Simulation summary

At the DFT-r2SCAN level, the (331) surface of IrSi2 (Fm-3m) shows a work function of 4.94 eV.
According to DFT-r2SCAN, rhombohedral Ag1 Ni8 Sc3 (No. 160) has a volume of 13.2 Å³ per atom.
According to spin-polarised G₀W₀@HSE06, beta-Mn2V2O7 (C2/m) has a margin from the conduction edge up to the lowest empty d level by G0W0 from HSE06 of 0.00 eV.
At the DFT-r2SCAN level, orthorhombic Ge2 Rh1 Sr1 (No. 63) shows a shear modulus of 30 GPa and a Young's modulus of 80 GPa.
At the r2SCAN+rVV10 level, tetragonal Ag1 Ga1 S4 Zn2 (No. 121) shows a shear modulus of 27 GPa and a Young's modulus of 74 GPa.
At the DFT-r2SCAN level, Co2As (Amm2) shows a density of 8.81 g/cm³, an energy above competing phases of 136 meV/atom, a cohesive energy of 4.11 eV/atom and a states at Fermi level of 0.60 per eV per atom. Measurements on Co2As (phase not stated) find a density of 8.28 g/cm³.
According to DFT-r2SCAN, β-YF3 (121) has a surface energy of 0.85 J/m².
At the DFT-HSE06 level, triclinic Ca5 Mn3 O24 Ti5 Y3 (No. 1) shows a calculated band gap of 2.69 eV.
According to derived from diffusion Monte Carlo on cohesion (with LDA's fixed nodes) and from the RPA on formation and cohesion (on r2SCAN's orbitals), orthorhombic BeSiN2 (No. 33) has a shortfall of the RPA's cohesive energy of 0.21 eV per atom.
At the r2SCAN+rVV10 level, hexagonal Cl1 Li1 (No. 186) shows a shear modulus of 9 GPa and a Young's modulus of 24 GPa. Experiment gives Cl1 Li1 (NaCl structure, Fm-3m) a Young's modulus of 47.97 GPa (polycrystal, 298 K, Voigt-Reuss-Hill average of single-crystal constants, from single-crystal elastic constants). Experiment gives Cl1 Li1 (rock salt, Fm-3m) a shear modulus of 20.04 GPa (300 K, Hill average of single-crystal constants, ultrasonic pulse).
At the DFT-r2SCAN level, orthorhombic B3 W2 (015) (No. 44) shows a surface energy of 2.85 J/m².
According to DFT-r2SCAN, magnesite (MgCO3) (R-3c) has a calculated band gap of 5.82 eV.
At the r2SCAN+rVV10 level, orthorhombic Ag2 Ba1 Si1 Te4 (No. 23) shows a bulk modulus of 32 GPa.
At the DFT-r2SCAN level, tetragonal B4 Ca1 (211) (No. 127) shows a surface energy of 2.01 J/m².
According to r2SCAN+rVV10, triclinic As2 Ca1 P1 (No. 2) has a bulk modulus of 51 GPa.
At the r2SCAN+U level, tetragonal Ni4 O12 P3 (No. 122) shows a lead of the best altermagnetic order over the best other of -12.5 meV per magnetic atom.